crystal	symmetry	case	method	remark	result
Sb2VO5	P-1	-	PBEsol	-	lattice constant a 4.825 Å; lattice constant b 5.377 Å; lattice constant c 9.139 Å
ordered SnPtS2.5Se1.5	Pm, No. 6	P substitutional on S (site 2 of 5), 1 out of 10	optB88-vdW	-	net spin moment of the cell 0.926 μB; largest spin moment on one atom 0.357 μB
MgPb2I6	C2/m, No. 12	-	MACE-MPA-0+D3(BJ) (machine-learned potential)	-	lowest optical phonon at the zone centre (negative if imaginary) 12.88 cm⁻¹
CaPt2(10-10) slab	P63/mmc, No. 194	13.9-Å-thick slab	PBEsol	-	work function 3.37 eV
CoAgAl2	I-4m2	Cu substituting for Co, 1 in 9	HSE06	doubtful: it includes the strain energy of another functional's geometry	substitution energy -0.62 eV
Mg2VO4	Fd-3m, No. 227	-	HISS	-	largest spin moment on one atom 0.813 μB
Nb4Ru5Zn	P4/mmm, No. 123	-	r2SCAN	-	lattice constant a 3.157 Å; lattice constant c 15.37 Å; density 10.22 g/cm³; mean distance to the nearest neighbour 2.687 Å; shortest distance between two atoms 2.634 Å
Ti2W2C3(110) slab	C2/m, No. 12	8.7-Å-thick slab	PBEsol	-	calculated band gap 0.00 eV
Mo5S6Se4	Cm	sheet, 1 layer	r²SCAN+D3(BJ)	-	mean distance to the nearest neighbour 2.430 Å; height between the outermost atoms 3.538 Å; lattice constant a 3.225 Å; lattice constant b 27.88 Å
Zr2ZnAl	-	(010)-oriented film, approximately 8 Å thick, indexed in the ordered unit cell, with Mg on the outermost Al sites	PBEsol	-	density of states within about 0.2 eV of the Fermi level 1.277 states/eV per atom
CuZnHgBSe4	C2	-	GW (G₀W₀@r²SCAN)	-	calculated band gap 0.85 eV
NbWSi3C5	P3m1	neutral Nb vacancy, 40-atom cell, from the pure elements	r²SCAN+SOC	-	defect formation energy 3.58 eV
AuIn	-	(001)-oriented film, approximately 13 Å thick	PBEsol	-	lattice constant a 3.642 Å; lattice constant b 10.65 Å; mean distance to the nearest neighbour 2.796 Å; height between the outermost atoms 10.76 Å
HfZr2NbS8	C2/m, No. 12	-	MS1	doubtful: it includes the strain energy of another functional's geometry	energy of formation -1.44 eV per atom
IrRhZnSi	F-43m, No. 216	neutral antisite Zn on the Si sublattice, relative to the pure elements, supercell of 64 atoms	PBEsol	-	defect formation energy -0.14 eV
TiGa2(001) slab	I41/amd, No. 141	12.1-Å-thick slab	r2SCAN	-	mean distance to the nearest neighbour 2.685 Å; distance between the film's outermost nuclei 10.43 Å; shortest distance between two atoms 2.650 Å
1T-SiTe2	P-3m1	-	HSE06	-	density of states within about 0.4 eV of the Fermi level 0.353 states/eV per atom
Ca3La5Se8	R-3m, No. 166	neutral antisite Ca on the Se sublattice (next to 3 Ca and 3 La), 32-atom supercell	r2SCAN	-	mean outward shift of the defect site's first shell of neighbours 0.193 Å; largest shift of a host atom 0.423 Å
Sr8Ca2B6PN11	P4mm, No. 99	-	PBEsol	-	density of states within about 0.4 eV of the Fermi level 0.286 states/eV per atom
β-Ta2N	-	P substitutional on N (site 2 of 2), 1 out of 9	PBEsol	-	substitution energy 3.15 eV
ScTi3(001) slab	Cmcm, No. 63	4.7-Å-thick slab	TM	doubtful: it includes the strain energy of another functional's geometry	surface energy 1.92 J/m²
MgRuO4(001) slab	P2/c, No. 13	10.1-Å-thick slab	r2SCAN	-	mean distance to the nearest neighbour 1.846 Å; distance between the film's outermost nuclei 9.327 Å; shortest distance between two atoms 1.743 Å
ordered In0.625Ga0.375Se	Pm, No. 6	-	M06-SX	-	calculated widest gap near the Fermi level 1.433 eV; calculated gap between filled and empty levels 1.433 eV
Ba4Mo2S7O	C2/m	-	PBEsol	-	longitudinal speed of sound in a polycrystal 4.880 km/s; transverse speed of sound in a polycrystal 2.629 km/s; elastic Debye temperature 308.0 K
Ti4MoSi3	Cmmm, No. 65	neutral H interstitial, relative to the pure elements, supercell of 32 atoms	PBEsol	-	defect formation energy -0.49 eV
IrAs3	Im-3, No. 204	Rh substitutional on Ir, 1 out of 8	r2SCAN	-	calculated widest gap near the Fermi level 0.215 eV; calculated gap between filled and empty levels 0.215 eV
PdNb2S6	C2/m, No. 12	neutral S vacancy defect (site 1 of 3), 27-atom supercell	MS-PBEl	-	density of states within about 0.4 eV of the Fermi level 0.284 states/eV per atom
ordered Mg0.25Zn0.75S0.75Se0.25(11-20) slab	P3m1, No. 156	7.8-Å-thick slab	HSE06	-	electron affinity 3.11 eV
Mo3Co	Pm-3n, No. 223	-	r2SCAN	-	volume 14.5 Å³ per atom
MgZn6S7	R3m, No. 160	neutral Zn vacancy defect (site 3 of 6), 42-atom supercell	PBE0-1/3	doubtful: the moment doesn't fit the electron count, so bands are partly filled on this k-mesh	calculated widest gap near the Fermi level 3.200 eV; calculated gap between filled and empty levels 0.000 eV; net spin moment of the cell 1 μB; largest spin moment on one atom 0.473 μB
TiMo4S8Se2	-	Fe substitutional on Mo (site 2 of 4) in a sheet, 1 out of 8	HSE06	doubtful	ionization potential 5.45 eV
Pd5Sn	Cmmm	-	PBEsol	-	bulk modulus 188 GPa